Formula	Space group	Method	Computed band gap [eV]
CsPd3HgO2	R-3m	r2SCAN	0.00
RbLuSn2O6	C2/m	DD-r2SCANH with spin-orbit coupling	5.77